Calculated properties

ordered Hf0.5Zr0.5O2 (space group #65), lanthanum incorporated on the hafnium sublattice by DD-RSH-CAM (remark: less sure for a partly filled d or f shell; a charge may not be stable; the carriers may be the host's own; this method missed its lab check) -> (1+/0) charge transition level above the VBM 1.34 eV
ZnTe (space group F-43m), P on Te's site next to interstitial H, in its lowest form at each charge by HSE06 (remark: the pair may not be bound; not checked against measurements) -> (0/2−) charge transition level above the VBM 1.96 eV, ∂(ε(0/-2) − E_VBM)/∂P -30 meV/GPa, d(E_C − E_T)/dp, 0/-2 level 139 meV/GPa
zinc-blende AlAs (space group F-43m), Mn on Al's site, in its lowest form at each charge by HSE06 (remark: not checked against measurements) -> (1+/0) charge transition level above the VBM 0.03 eV, ∂(ε(+1/0) − E_VBM)/∂P 3 meV/GPa, d(E_C − E_T)/dp, +1/0 level -24 meV/GPa
alpha-Al2O3 (space group R-3c), Te on O's site, net spin 0 μB at charge +4 and 1 μB at charge +3 by r2SCAN (remark: it has rearranged away from the named sites; one charge is never the lowest (negative U); an unsure charge correction; this method missed its lab check) -> (4+/3+) charge transition level above the VBM 2.57 eV, (4+/3+) charge transition level below the CBM 4.58 eV
cubic SrTiO3, chromium interstitial by DD-RSH-CAM (remark: a lower state may be missing; less sure for a partly filled d or f shell; this method missed its lab check) -> (2+/0) charge transition level above the VBM 3.94 eV, (2+/0) charge transition level below the CBM 0.33 eV
cubic ordered Mg0.125Zn0.875Se (space group #216), phosphorus interstitial, atomically ordered alloy by DD-RSH-CAM (remark: a lower state may be missing; a charge may not be stable; this method missed its lab check) -> (1+/0) charge transition level above the VBM 1.79 eV, donor ionization energy (1+/0) 1.41 eV, acceptor ionization energy (0/1−) 2.02 eV, (0/1−) charge transition level below the CBM 1.18 eV
C-type Sc2O3, titanium interstitial by DD-RSH-CAM (remark: a lower state may be missing; less sure for a partly filled d or f shell; a charge may not be stable; the host's gap may be too wide; this method missed its lab check) -> (1+/0) charge transition level above the VBM 6.46 eV, donor ionization energy (1+/0) 0.82 eV, acceptor ionization energy (0/1−) 6.60 eV, (0/1−) charge transition level below the CBM 0.68 eV, (1−/2−) charge transition level above the VBM 6.81 eV, (1−/2−) charge transition level below the CBM 0.47 eV
cubic ordered AlSb0.125As0.875 (space group #216), sodium interstitial, atomically ordered alloy by DD-RSH-CAM + a hydrogenic model with r2SCAN's band mass (remark: a lower state may be missing; this method missed its lab check) -> (1+/0) charge transition level above the VBM 1.75 eV, donor ionization energy (1+/0) 0.03 eV
cassiterite (SnO2), osmium incorporated on the tin sublattice, lowest-energy configuration for each charge state by HSE06 (remark: not checked against measurements) -> (2+/1+) charge transition level above the VBM 0.92 eV, ∂(ε(+2/+1) − E_VBM)/∂P 4 meV/GPa, d(E_C − E_T)/dp, +2/+1 level 52 meV/GPa
monoclinic ZrO2, iridium incorporated on the zirconium sublattice, μ_tot(q = -2) = 1 μB, μ_tot(q = -3) = 0 μB by HSE06 (remark: one charge is never the lowest (negative U)) -> (2−/3−) charge transition level above the VBM 3.92 eV, (2−/3−) charge transition level below the CBM 1.37 eV
tetragonal ordered Mg0.5Zn0.5Se (space group #115), titanium interstitial, atomically ordered alloy by G0W0@r2SCAN + r2SCAN+rVV10 relaxation energies (remark: a lower state may be missing; less sure for a partly filled d or f shell; a charge may not be stable; an unsure finite-size correction; the host's gap may be too narrow; not converged with the cell's size; not checked against measurements) -> (4+/3+) charge transition level above the VBM 0.56 eV
cubic GaAs, complex of an arsenic vacancy and a hydrogen interstitial, μ_tot(q = -1) = 1 μB, μ_tot(q = -2) = 0 μB by HSE06 (remark: one charge is never the lowest (negative U); the same atoms are lower as another defect) -> (1−/2−) charge transition level above the VBM 1.06 eV, (1−/2−) charge transition level below the CBM 0.30 eV
galena (PbS) (space group Fm-3m), Cl on S's site by HSE06 + a hydrogenic model with r2SCAN's band mass (remark: spin-orbit coupling matters here, and is left out; this method missed its lab check) -> (1+/0) charge transition level above the VBM 0.80 eV, donor ionization energy (1+/0) 0.00 eV
alpha-quartz GeO2, fluorine incorporated on the oxygen sublattice, μ_tot(q = +1) = 0 μB, μ_tot(q = 0) = 1 μB by r2SCAN (remark: one charge is never the lowest (negative U); this method missed its lab check) -> (1+/0) charge transition level above the VBM 3.69 eV, donor ionization energy (1+/0) 0.52 eV
wurtzite CdS, scandium incorporated on the cadmium sublattice by DD-RSH-CAM + a hydrogenic model with r2SCAN's band mass (remark: less sure for a partly filled d or f shell; this method missed its lab check) -> (1+/0) charge transition level above the VBM 2.78 eV, donor ionization energy (1+/0) 0.03 eV
ferroelectric LiTaO3 (space group R3c), interstitial W by HSE06 (remark: a lower state may be missing; spin-orbit coupling matters here, and is left out; less sure for a partly filled d or f shell; the host's gap is unsure; the guest may have taken a host atom's site; this method missed its lab check) -> (2+/0) charge transition level above the VBM 4.41 eV, (2+/0) charge transition level below the CBM 1.02 eV
zincblende GaP (space group #216), palladium incorporated on the gallium sublattice by r2SCAN with HSE06 band edges (remark: less sure for a partly filled d or f shell; a charge may not be stable) -> (2−/3−) charge transition level above the VBM 2.13 eV, (2−/3−) charge transition level below the CBM 0.13 eV
cubic Dy2O3, cobalt interstitial by DD-RSH-CAM (remark: a lower state may be missing; less sure for a partly filled d or f shell; a charge may not be stable; the host's gap may be too wide; this method missed its lab check) -> (1+/0) charge transition level above the VBM 6.42 eV, donor ionization energy (1+/0) 0.30 eV, acceptor ionization energy (0/1−) 6.58 eV, (0/1−) charge transition level below the CBM 0.15 eV
cubic BAs (space group #216), complex of an arsenic antisite on the boron site and beryllium incorporated on the boron sublattice, lowest-energy configuration for each charge state by r2SCAN (remark: not checked against measurements) -> acceptor ionization energy (0/1−) 1.26 eV, ∂(ε(0/-1) − E_VBM)/∂P 2 meV/GPa, d(E_C − E_T)/dp, 0/-1 level -9 meV/GPa
monoclinic HfO2 (space group #14), hafnium–oxygen divacancy, at the O site with 3 Hf neighbors (average distance 2.08 Å), spin moment 0 μB in the -2 charge state and 1 μB in the -3 charge state, with the -3 charge state in a metastable structure by DD-r2SCAN -> (2−/3−) charge transition level above the VBM 5.66 eV, (2−/3−) charge transition level below the CBM 0.92 eV
an extra Mo atom in amorphous Y2O3, mean over cells' lowest sites by r2SCAN (remark: not checked against measurements; a learned potential made the glass) -> (6+/5+) charge transition level above the VBM 1.24 eV, (5+/4+) charge transition level above the VBM 1.31 eV, (4+/3+) charge transition level above the VBM 2.10 eV
Rh atom inserted into amorphous Si4O5N2, most stable site in each amorphous cell, cell-averaged by PBEsol on r2SCAN geometries (remark: not checked against measurements; a learned potential made the glass; this method may prefer other sites) -> (1+/0) charge transition level above the VBM 1.31 eV
free-standing 2H-MoTe2 monolayer with an Mn interstitial inside the layer by r2SCAN+rVV10 (remark: such values missed their lab check) -> (1+/0) charge transition level above the VBM 0.23 eV, donor ionization energy (1+/0) 0.95 eV, ε(+1/0) vs. vacuum -4.85 eV, acceptor ionization energy (0/1−) 1.26 eV, (0/1−) charge transition level below the CBM -0.09 eV, ε(0/-1) vs. vacuum -3.81 eV
wurtzite GaN (space group #186), niobium incorporated on the gallium sublattice, lowest-energy configuration for each charge state by DD-r2SCAN (remark: not checked against measurements) -> (2+/1+) charge transition level above the VBM 2.53 eV, ∂(ε(+2/+1) − E_VBM)/∂P -3 meV/GPa, d(E_C − E_T)/dp, +2/+1 level 40 meV/GPa